Relaxed structures from a DFT study of Zn on Hf's site near the interface of amorphous HfO2 on amorphous InGaZn4O7

They can include metastable forms and reference structures, such as a clean host or a free molecule. Learned potentials proposed many of the starting structures, and made any amorphous part.

A periodic cell (Ga11Hf39In11O157Zn45, charge +1, net moment 1 μB), relaxed in r2SCAN:
263
Lattice="11 0 0 0 11 0 0 0 26.5684" pbc="T T T"
O 4.352 8.55 0.071
O 10.92 7.057 0.527
O 2.919 6.397 0.602
In 1.462 2.498 0.789
O 6.726 8.917 0.911
O 9.688 9.447 0.881
Zn 0.098 10.769 1.045
Zn 7.315 7.065 1.099
O 6.146 5.508 1.308
O 1.843 9.936 1.323
Zn 5.874 1.738 1.405
O 1.251 4.446 1.414
Zn 2.822 8.314 1.372
O 5.137 10.925 1.507
In 7.949 10.46 1.57
Zn 4.388 5.977 1.938
O 10.836 1.547 2.003
Zn 3.284 0.015 2.104
Zn 10.145 7.872 2.163
O 7.776 1.392 2.296
O 2.597 1.826 2.427
Zn 5.494 9.109 2.507
O 5.377 3.188 2.56
O 8.871 4.083 2.67
Zn 6.895 4.322 2.69
Ga 9.273 2.318 2.76
O 8.4 7.212 2.775
O 4.175 7.773 2.826
Zn 1.44 5.136 3.167
O 3.422 5.389 3.588
O 0.097 6.478 3.633
O 7.011 9.911 3.577
Zn 0.962 1.806 3.69
In 3.71 3.174 3.712
O 10.236 9.141 3.905
O 3.955 10.56 3.977
In 9.026 5.666 4.112
Zn 5.759 0.21 4.369
O 1.693 3.495 4.41
Zn 8.184 8.633 4.422
O 9.94 1.844 4.504
O 7.067 4.845 4.615
Ga 3.6 7.024 4.569
O 2.168 8.327 4.581
Zn 10.118 10.907 4.711
Ga 0.379 7.922 4.761
O 5.003 2.04 5.031
O 1.255 0.275 5.096
Ga 2.726 10.008 5.162
Zn 6.345 3.336 5.483
O 8.258 7.159 5.67
O 5.039 7.37 5.667
Zn 1.047 4.657 5.899
O 10.044 4.931 5.853
Zn 9.557 3.038 6.092
Zn 6.506 6.121 6.069
O 8.899 10.375 6.12
O 2.372 6.061 6.278
O 6.007 10.83 6.378
Ga 1.168 1.324 6.649
O 0.069 7.904 6.573
O 7.763 2.401 6.74
Zn 5.377 8.96 6.72
Zn 4.667 1.281 6.77
Ga 7.689 0.482 6.939
O 0.457 2.976 6.935
O 5.358 4.502 6.895
O 3.311 9.48 6.873
In 9.466 6.535 7.321
O 2.845 1.118 7.406
Zn 10.2 9.547 7.371
Zn 3.704 5.278 7.493
Zn 1.986 7.632 7.539
O 0.089 0.294 7.742
O 7.652 5.488 7.991
O 6.364 8.32 8.334
In 6.598 3.629 8.423
O 5.238 2.002 8.507
Ga 2.681 10.439 8.457
Zn 0.654 3.86 8.726
O 10.673 5.529 8.748
O 7.713 0.252 8.761
O 9.408 8.381 8.776
O 1.463 9.072 8.808
O 2.613 4.143 8.907
O 3.495 6.877 8.868
Zn 3.323 2.35 9.206
Zn 4.651 8.337 9.412
Ga 0.259 0.909 9.478
Zn 5.801 0.515 9.588
In 6.757 6.438 9.601
O 4.235 10.24 9.572
O 2.07 0.746 9.841
In 7.728 9.326 9.82
O 10.755 2.587 9.907
O 5.361 4.888 10.054
In 10.96 8.924 10.296
O 7.383 3.1 10.436
O 10.12 10.878 10.445
Zn 8.301 1.349 10.474
In 3.301 5.488 10.48
Ga 10.303 5.865 10.49
O 6.079 7.989 10.841
O 8.446 6.092 10.904
O 4.047 2.14 11.046
O 0.553 7.085 11.062
O 6.94 10.985 11.12
Zn 5.575 3.357 11.384
In 3.394 10.996 11.493
O 8.965 8.855 11.556
Zn 8.427 4.235 11.675
O 10.432 4.532 11.79
O 1.627 9.756 11.826
Zn 10.813 2.605 11.872
O 2.289 4.59 12.14
O 3.719 6.896 12.142
Zn 2.037 7.905 12.179
Zn 9.373 10.615 12.295
O 9.115 1.605 12.381
Zn 2.763 2.664 12.483
Zn 8.331 7.329 12.543
Ga 5.191 7.968 12.53
O 4.747 9.754 12.578
Zn 6.357 10.876 12.964
O 1.02 1.719 13.145
Zn 0.561 5.47 13.139
O 5.133 4.061 13.187
O 3.856 1.007 13.411
O 6.556 7.082 13.442
Zn 1.054 10.734 13.476
O 8.192 4.137 13.614
Zn 3.468 5.161 13.664
O 6.595 1.69 13.801
O 1.294 7.205 13.822
O 9.554 6.632 13.922
Ga 8.343 2.311 13.972
Zn 6.489 5.127 14.032
O 10.214 10.079 13.999
O 7.204 9.697 14.341
O 2.909 3.163 14.48
Zn 10.6 8.163 14.451
Zn 4.096 10.376 14.614
Hf 4.845 2.329 14.693
O 10.967 4.199 14.669
O 2.204 9.881 14.746
O 4.582 8.34 14.805
Hf 1.1 2.592 15.112
O 9.523 1.621 15.276
Hf 9.318 5.22 15.372
O 3.101 5.946 15.414
Hf 2.558 7.933 15.368
Hf 8.728 10.457 15.426
Hf 6.556 7.954 15.507
O 7.363 6.018 15.645
O 5.158 3.923 15.973
O 4.702 0.797 16.069
O 8.783 8.575 16.145
O 8.145 3.749 16.241
O 0.582 8.259 16.184
O 7.383 0.747 16.32
O 1.286 1.146 16.579
O 1.775 3.644 16.762
O 5.387 6.63 16.964
O 6.071 9.182 17.03
Zn 1.476 10.205 16.959
Hf 3.392 4.864 17.122
O 9.907 5.949 17.166
O 2.968 8.846 17.15
Hf 8.649 2.076 17.335
Hf 6.58 4.839 17.337
O 9.782 10.691 17.295
Hf 5.874 0.173 17.622
Hf 10.304 7.879 17.675
O 10.224 0.868 18.07
Hf 4.519 8.005 18.142
O 10.232 3.285 18.24
Hf 1.127 2.373 18.311
O 4.892 4.29 18.434
O 3.056 6.39 18.381
O 7.554 3.306 18.578
O 0.385 9.521 18.641
O 7.612 5.994 18.726
O 7.679 0.587 18.78
O 2.942 1.461 18.924
O 8.804 8.62 18.891
O 4.748 9.969 18.879
O 2.294 3.981 19.104
O 5.379 1.566 19.219
Hf 9.191 4.806 19.293
O 0.442 7.053 19.298
Hf 9.379 10.534 19.568
O 5.583 7.492 19.822
Hf 4.121 3.179 19.963
Hf 1.794 5.7 20.125
Hf 7.641 7.666 20.236
O 0.773 1.881 20.319
Hf 1.094 8.809 20.385
Hf 4.392 0.014 20.502
Hf 7.211 2.031 20.47
O 10.918 4.678 20.585
O 2.442 10.325 20.572
O 9.111 1.245 20.703
O 8.597 3.7 20.824
O 2.697 7.544 20.824
O 8.967 6.37 20.864
O 10.863 10.325 21.049
O 5.818 3.467 21.059
O 3.454 4.841 21.213
O 8.346 9.546 21.191
O 6.244 0.419 21.326
O 3.452 1.667 21.31
Hf 10.297 2.722 21.478
Hf 4.67 7.415 21.688
O 4.712 9.475 21.849
Hf 1.639 0.703 21.866
O 10.947 7.928 22.03
O 6.733 7.974 22.129
O 1.33 5.81 22.313
Hf 10.123 5.874 22.475
O 5.696 5.896 22.617
O 7.491 2.332 22.693
O 1.53 3.019 22.723
Hf 6.601 9.994 22.694
O 10.812 1.109 22.868
Hf 9.922 9.82 22.862
Hf 6.431 4.042 22.954
O 1.535 9.686 23.016
Hf 2.783 4.444 23.093
O 10.247 3.901 23.158
O 8.229 5.446 23.416
O 3.598 7.401 23.399
Hf 1.555 7.626 23.403
O 8.284 10.826 23.541
O 4.538 3.428 23.606
O 8.863 8.191 23.724
O 2.343 0.908 23.815
Hf 7.089 7.047 24.078
O 5.673 0.519 24.207
O 10.932 6.673 24.448
Hf 0.435 2.381 24.478
O 6.08 8.856 24.483
Hf 7.672 1.456 24.614
O 2.42 5.638 24.738
Hf 4.04 1.806 24.842
O 10.71 9.702 24.785
Zn 9.082 4.097 24.869
O 9.486 2.031 25.048
O 7.152 3.544 24.964
Hf 1.803 10.348 25.053
O 5.593 6.056 25.232
O 2.046 8.318 25.275
O 2.335 2.934 25.437
Hf 3.892 7.076 25.432
Hf 9.84 8.058 25.628
O 10.929 4.062 25.691
O 3.633 10.984 25.788
O 8.161 6.998 25.893
O 0.787 0.875 26.043
Hf 5.529 10.119 26.049
O 7.229 0.343 26.304
Zn 5.892 4.352 26.269
Hf 1.06 5.609 26.325
O 5.054 2.562 26.364

A periodic cell (Ga11Hf39In11O157Zn45), relaxed in r2SCAN:
263
Lattice="11 0 0 0 11 0 0 0 26.5684" pbc="T T T"
O 4.378 8.573 0.123
O 10.93 7.086 0.548
O 2.941 6.432 0.646
In 1.479 2.482 0.842
O 6.753 8.935 0.914
O 9.704 9.468 0.866
Zn 0.145 10.757 1.048
Zn 7.33 7.076 1.113
O 6.163 5.516 1.305
Zn 5.882 1.766 1.435
Zn 2.857 8.334 1.444
O 1.281 4.445 1.467
O 1.858 9.935 1.458
O 5.164 10.948 1.512
In 7.973 10.48 1.575
O 10.855 1.547 2.015
Zn 4.417 5.983 1.971
Zn 3.318 0.027 2.144
Zn 10.149 7.902 2.179
O 7.794 1.419 2.281
O 2.624 1.83 2.473
Zn 5.533 9.111 2.52
O 5.38 3.221 2.572
O 8.887 4.098 2.678
Zn 6.912 4.337 2.697
Ga 9.292 2.334 2.768
O 8.41 7.23 2.776
O 4.225 7.772 2.869
Zn 1.459 5.148 3.214
O 3.442 5.395 3.609
O 0.109 6.489 3.634
O 7.044 9.936 3.575
Zn 0.977 1.817 3.711
In 3.728 3.191 3.747
O 10.256 9.158 3.897
O 3.992 10.555 3.992
In 9.027 5.695 4.119
Zn 5.787 0.219 4.379
O 1.709 3.504 4.436
O 9.953 1.853 4.509
Zn 8.212 8.702 4.497
O 7.074 4.858 4.621
Ga 3.613 7.019 4.612
O 2.188 8.336 4.578
Zn 10.146 10.917 4.732
Ga 0.398 7.936 4.751
O 5.028 2.041 5.03
O 1.269 0.278 5.089
Ga 2.746 10.017 5.164
Zn 6.37 3.338 5.489
O 8.259 7.177 5.671
O 5.053 7.368 5.706
O 10.042 4.947 5.849
Zn 1.044 4.685 5.916
Zn 9.564 3.053 6.103
Zn 6.516 6.118 6.099
O 8.893 10.336 6.098
O 2.394 6.08 6.259
O 6.019 10.828 6.371
Ga 1.173 1.35 6.633
O 0.076 7.898 6.552
O 7.774 2.397 6.724
Zn 4.684 1.282 6.77
Zn 5.38 8.965 6.751
Ga 7.705 0.474 6.932
O 0.469 3.004 6.922
O 5.336 4.481 6.883
O 3.331 9.489 6.869
In 9.453 6.56 7.326
O 2.848 1.121 7.371
Zn 10.252 9.547 7.383
Zn 3.703 5.285 7.505
Zn 2 7.662 7.518
O 0.019 0.357 7.676
O 7.606 5.514 7.969
In 6.571 3.639 8.429
O 6.361 8.344 8.365
Ga 2.676 10.465 8.443
O 5.222 2.004 8.505
O 7.696 0.261 8.743
Zn 0.635 3.866 8.728
O 10.652 5.53 8.721
O 1.393 9.141 8.701
O 9.421 8.376 8.76
O 2.595 4.161 8.897
O 3.481 6.923 8.851
Zn 3.309 2.369 9.211
Ga 0.214 0.918 9.43
Zn 4.65 8.369 9.468
Zn 5.752 0.53 9.627
In 6.723 6.453 9.609
O 4.183 10.254 9.589
O 2.026 0.789 9.793
O 10.669 2.59 9.84
In 7.758 9.344 9.812
O 5.314 4.899 10.04
In 0.008 8.929 10.305
Zn 8.294 1.338 10.444
O 7.354 3.099 10.417
O 10.071 10.873 10.373
In 3.237 5.559 10.467
Ga 10.294 5.904 10.462
O 8.433 6.105 10.864
O 6.043 7.973 10.877
O 4.058 2.088 11.032
O 0.604 7.062 11.009
O 6.929 10.973 11.086
Zn 5.542 3.361 11.367
O 8.99 8.861 11.538
In 3.274 10.968 11.521
Zn 8.41 4.25 11.631
O 10.402 4.532 11.725
O 1.522 9.761 11.731
Zn 10.773 2.606 11.802
O 2.282 4.569 12.08
O 3.671 6.896 12.17
O 9.091 1.572 12.339
Zn 2.015 8.01 12.324
Zn 9.513 10.61 12.283
Zn 2.744 2.659 12.411
Zn 8.298 7.358 12.507
O 4.748 9.751 12.534
Ga 5.155 7.939 12.606
Zn 6.393 10.809 12.92
O 1.015 1.782 13.009
Zn 0.565 5.386 13.068
O 5.121 4.01 13.185
O 3.746 0.963 13.432
O 6.576 7.025 13.41
O 8.156 4.085 13.562
Zn 3.469 5.177 13.6
O 6.531 1.626 13.785
O 1.238 7.046 13.806
Ga 8.279 2.258 13.908
O 9.461 6.626 13.901
Zn 1.045 10.86 13.884
Zn 6.469 5.1 13.974
O 10.209 10.012 14.011
O 2.332 9.484 14.301
O 7.183 9.638 14.321
O 2.933 3.217 14.421
Zn 10.603 8.092 14.398
Zn 4.143 10.216 14.489
O 10.898 4.184 14.61
Hf 4.785 2.243 14.678
O 4.638 8.2 14.721
Hf 1.142 2.628 15.012
O 9.388 1.525 15.223
Hf 9.258 5.181 15.295
O 3.108 5.874 15.399
Hf 2.458 7.835 15.401
Hf 8.694 10.398 15.412
Hf 6.525 7.871 15.516
O 7.276 5.919 15.627
O 1.28 0.782 15.676
O 5.079 3.79 16.034
O 4.561 0.639 16.05
O 8.728 8.502 16.131
O 8.124 3.695 16.2
O 0.555 8.066 16.17
O 7.314 0.642 16.333
O 1.781 3.46 16.796
Zn 2.441 10.806 16.912
O 5.382 6.594 16.999
O 3.032 8.938 17.037
O 5.983 9.129 17.023
Hf 3.375 4.753 17.06
O 9.773 5.903 17.107
Hf 8.616 2.034 17.254
O 9.742 10.56 17.307
Hf 6.58 4.746 17.363
Hf 5.824 0.096 17.628
Hf 10.205 7.867 17.602
O 10.222 0.784 17.995
Hf 4.462 7.95 18.144
O 10.145 3.272 18.185
O 2.357 1.021 18.343
O 2.95 6.347 18.28
O 7.238 2.982 18.381
Hf 1.073 2.401 18.526
O 4.849 4.34 18.471
O 7.575 0.407 18.812
O 7.651 5.825 18.776
O 8.597 8.542 18.833
O 0.105 9.213 18.909
O 4.705 9.908 18.941
O 0.161 6.575 19.145
O 5.162 1.524 19.204
O 2.304 3.893 19.227
Hf 9.524 5.029 19.197
Hf 9.317 10.423 19.557
O 5.548 7.403 19.813
Hf 4.2 3.265 20.052
Hf 1.775 5.701 20.107
Hf 7.602 7.577 20.238
Hf 7.201 1.999 20.301
Hf 4.35 0.024 20.527
O 0.613 2.014 20.486
O 8.575 3.683 20.488
Hf 1.101 8.921 20.55
O 2.39 10.421 20.612
O 9.016 1.153 20.666
O 2.668 7.568 20.672
O 10.913 4.625 20.763
O 8.978 6.373 20.934
O 5.877 3.425 21.101
O 10.845 10.432 21.127
O 3.372 1.737 21.196
O 3.545 4.997 21.204
O 8.362 9.478 21.207
O 6.194 0.478 21.365
Hf 9.989 2.723 21.559
Hf 4.657 7.366 21.67
Hf 1.582 0.841 21.864
O 4.677 9.452 21.852
O 6.681 7.98 22.134
O 10.936 7.955 22.064
O 1.365 5.884 22.317
Hf 10.17 5.86 22.484
O 5.745 5.87 22.619
O 7.813 2.469 22.656
Hf 6.55 10.011 22.693
O 1.692 3.15 22.903
Hf 9.877 9.839 22.87
O 10.812 1.174 22.965
Hf 6.53 4.045 22.962
O 1.602 9.659 22.987
Hf 2.904 4.601 23.125
O 10.267 3.911 23.226
O 8.246 5.454 23.445
O 3.559 7.272 23.37
Hf 1.522 7.649 23.473
O 8.258 10.856 23.513
O 4.601 3.462 23.626
O 2.384 0.939 23.788
O 8.817 8.233 23.769
Hf 7.08 7.058 24.077
O 5.699 0.565 24.199
Hf 0.482 2.452 24.513
O 10.927 6.689 24.482
O 6.031 8.865 24.488
Hf 7.731 1.468 24.637
Hf 4.053 1.85 24.848
O 2.418 5.648 24.826
O 10.753 9.661 24.751
Zn 9.101 4.118 24.918
O 7.158 3.537 24.961
Hf 1.828 10.391 24.997
O 9.509 2.058 25.133
O 5.582 6.075 25.237
O 2.12 8.373 25.289
Hf 3.893 7.116 25.469
O 2.371 2.902 25.555
Hf 9.823 8.069 25.648
O 10.942 4.089 25.753
O 3.649 10.995 25.773
O 8.159 6.98 25.901
O 0.809 0.856 26.043
Hf 5.54 10.143 26.064
O 7.272 0.331 26.287
Zn 5.893 4.367 26.264
O 5.093 2.567 26.377
Hf 1.072 5.616 26.405

A periodic cell (Ga11Hf39In11O157Zn45), relaxed in r2SCAN:
263
Lattice="11 0 0 0 11 0 0 0 26.5684" pbc="T T T"
O 4.343 8.57 0.103
O 10.906 7.068 0.547
O 2.9 6.429 0.631
In 1.46 2.494 0.79
O 6.721 8.931 0.909
O 9.68 9.458 0.896
Zn 0.104 10.767 1.049
Zn 7.297 7.075 1.115
O 6.137 5.509 1.313
Zn 5.861 1.757 1.398
O 1.244 4.443 1.428
Zn 2.812 8.331 1.409
O 1.822 9.937 1.442
O 5.134 10.943 1.501
In 7.942 10.479 1.562
Zn 4.385 5.995 1.945
O 10.836 1.555 2.005
Zn 3.288 0.03 2.119
Zn 10.139 7.894 2.177
O 7.773 1.413 2.283
O 2.6 1.84 2.434
Zn 5.493 9.124 2.504
O 5.385 3.193 2.575
O 8.874 4.096 2.671
Zn 6.899 4.332 2.692
Ga 9.273 2.33 2.756
O 8.393 7.225 2.781
O 4.189 7.779 2.85
Zn 1.443 5.144 3.174
O 3.423 5.396 3.593
O 0.1 6.487 3.636
O 7.017 9.929 3.571
Zn 0.963 1.819 3.688
In 3.713 3.185 3.717
O 10.238 9.15 3.909
O 3.969 10.569 3.981
In 9.025 5.682 4.114
Zn 5.77 0.224 4.369
O 1.695 3.504 4.416
Zn 8.185 8.66 4.437
O 9.939 1.854 4.501
O 7.071 4.857 4.617
Ga 3.603 7.026 4.587
O 2.174 8.337 4.586
Zn 10.125 10.918 4.71
Ga 0.385 7.933 4.76
O 5.008 2.046 5.03
O 1.258 0.284 5.089
Ga 2.733 10.02 5.158
Zn 6.35 3.342 5.478
O 8.259 7.176 5.669
O 5.042 7.371 5.688
O 10.043 4.944 5.849
Zn 1.046 4.676 5.899
Zn 9.56 3.051 6.09
Zn 6.514 6.127 6.084
O 8.897 10.374 6.109
O 2.38 6.078 6.264
O 6.015 10.834 6.371
Ga 1.17 1.341 6.639
O 0.072 7.91 6.568
O 7.768 2.409 6.73
Zn 5.377 8.966 6.736
Zn 4.677 1.284 6.767
Ga 7.694 0.489 6.935
O 0.462 2.993 6.924
O 5.352 4.499 6.883
O 3.327 9.496 6.865
In 9.461 6.554 7.322
O 2.848 1.129 7.386
Zn 10.216 9.561 7.367
Zn 3.712 5.296 7.485
Zn 1.998 7.655 7.53
O 0.06 0.332 7.718
O 7.63 5.515 7.975
O 6.362 8.336 8.349
In 6.594 3.645 8.419
Ga 2.692 10.459 8.447
O 5.245 2.01 8.495
Zn 0.657 3.868 8.719
O 10.654 5.52 8.729
O 7.709 0.264 8.752
O 9.407 8.394 8.762
O 1.442 9.115 8.757
O 2.616 4.159 8.885
O 3.499 6.905 8.853
Zn 3.33 2.368 9.198
Ga 0.258 0.922 9.461
Zn 4.66 8.352 9.455
Zn 5.796 0.543 9.613
In 6.753 6.455 9.611
O 4.231 10.253 9.571
O 2.069 0.773 9.818
In 7.733 9.341 9.82
O 10.755 2.6 9.896
O 5.358 4.896 10.029
In 10.971 8.944 10.282
Zn 8.322 1.357 10.45
O 7.394 3.112 10.42
O 10.104 10.895 10.415
In 3.295 5.512 10.458
Ga 10.315 5.881 10.475
O 8.458 6.1 10.88
O 6.085 7.997 10.871
O 4.076 2.131 11.018
O 0.597 7.09 10.976
O 6.961 10.993 11.112
Zn 5.583 3.366 11.367
O 8.987 8.864 11.543
In 3.38 10.997 11.493
Zn 8.432 4.254 11.669
O 10.44 4.542 11.772
O 1.584 9.78 11.758
Zn 10.826 2.614 11.861
O 2.311 4.569 12.101
O 3.722 6.912 12.109
Zn 2.045 7.948 12.157
O 9.127 1.608 12.348
Zn 9.406 10.62 12.296
Zn 2.782 2.658 12.476
Zn 8.312 7.346 12.517
Ga 5.181 7.97 12.604
O 4.777 9.78 12.553
Zn 6.409 10.84 12.961
O 1.022 1.749 13.143
Zn 0.597 5.423 13.118
O 5.155 4.051 13.164
O 3.81 1.023 13.385
O 6.583 7.041 13.425
Zn 1.053 10.779 13.492
O 8.195 4.125 13.604
Zn 3.499 5.18 13.608
O 1.299 7.142 13.727
O 6.592 1.655 13.792
Ga 8.329 2.294 13.922
O 9.52 6.655 13.895
O 10.23 10.067 13.999
Zn 6.493 5.107 14.052
Zn 10.64 8.149 14.349
O 7.242 9.665 14.355
O 2.953 3.202 14.472
O 2.29 9.732 14.474
Zn 4.132 10.34 14.563
Hf 4.843 2.306 14.676
O 10.958 4.236 14.681
O 4.652 8.285 14.71
Hf 1.142 2.651 15.126
O 9.428 1.573 15.243
Hf 2.509 7.939 15.328
Hf 9.322 5.271 15.356
O 3.142 5.956 15.351
Hf 6.551 7.923 15.509
Hf 8.747 10.426 15.469
O 7.345 6 15.666
O 4.712 0.732 15.992
O 5.191 3.887 15.961
O 0.599 8.046 16.078
O 8.194 3.783 16.229
O 8.8 8.534 16.182
O 7.411 0.646 16.43
O 1.093 1.173 16.416
O 1.867 3.628 16.818
Hf 3.452 4.875 17.039
O 5.352 6.568 16.981
O 6.025 9.127 17.035
O 3.039 8.884 17.055
O 9.898 5.949 17.177
Hf 8.686 2.132 17.258
Hf 6.604 4.758 17.384
O 9.739 10.52 17.41
Zn 1.963 10.494 17.502
Hf 5.81 0.127 17.634
Hf 10.358 7.926 17.613
O 10.144 0.761 18.133
Hf 4.488 7.948 18.145
O 10.204 3.29 18.181
Hf 1.179 2.264 18.335
O 7.254 2.967 18.371
O 4.865 4.302 18.448
O 2.984 6.345 18.356
O 2.604 0.965 18.598
O 0.645 9.297 18.561
O 7.672 5.848 18.765
O 7.461 0.334 18.923
O 4.709 9.897 18.911
O 8.86 8.489 18.976
O 5.179 1.536 19.219
Hf 9.537 5.033 19.211
O 2.281 3.829 19.261
O 0.247 6.8 19.295
Hf 9.169 10.48 19.595
O 5.567 7.392 19.818
Hf 4.147 3.209 20.02
Hf 1.797 5.637 20.144
Hf 7.615 7.571 20.264
O 0.609 1.91 20.374
Hf 7.147 2.008 20.361
Hf 1.047 8.782 20.417
Hf 4.293 0.002 20.492
O 8.607 3.662 20.454
O 8.966 1.158 20.735
O 10.938 4.636 20.709
O 2.369 10.281 20.683
O 2.648 7.521 20.78
O 8.939 6.321 20.962
O 10.757 10.268 20.996
O 5.835 3.461 21.081
O 3.359 1.692 21.235
O 3.512 4.944 21.241
O 8.211 9.495 21.214
O 6.115 0.487 21.389
Hf 10.077 2.705 21.465
Hf 4.64 7.335 21.677
Hf 1.563 0.778 21.816
O 4.691 9.413 21.801
O 6.681 7.913 22.149
O 10.907 7.885 22.051
O 1.342 5.817 22.35
Hf 10.133 5.849 22.521
O 7.676 2.433 22.645
Hf 6.547 9.976 22.643
O 5.686 5.853 22.67
O 1.592 3.067 22.804
O 10.776 1.105 22.887
Hf 9.909 9.796 22.873
Hf 6.452 4.022 22.982
O 1.404 9.667 23.027
Hf 2.823 4.492 23.134
O 10.222 3.868 23.167
O 3.568 7.372 23.395
Hf 1.526 7.626 23.426
O 8.219 5.425 23.48
O 8.25 10.811 23.504
O 4.547 3.408 23.61
O 8.84 8.182 23.747
O 2.333 0.895 23.778
Hf 7.061 7.042 24.093
O 5.662 0.551 24.22
Hf 0.424 2.405 24.461
O 10.927 6.677 24.485
O 6.043 8.862 24.479
Hf 7.691 1.43 24.586
Hf 4.014 1.8 24.837
O 2.419 5.641 24.793
O 10.658 9.713 24.817
Zn 9.056 4.077 24.894
O 7.107 3.5 24.976
Hf 1.76 10.37 25.012
O 9.474 2.033 25.082
O 5.563 6.07 25.266
O 2.048 8.351 25.277
O 2.316 2.919 25.455
Hf 3.871 7.108 25.453
O 10.913 4.075 25.698
Hf 9.81 8.062 25.65
O 3.602 10.972 25.774
O 8.136 7 25.914
O 0.776 0.871 26.046
Hf 5.515 10.134 26.042
O 7.232 0.343 26.287
Zn 5.849 4.346 26.271
O 4.991 2.572 26.386
Hf 1.04 5.613 26.352
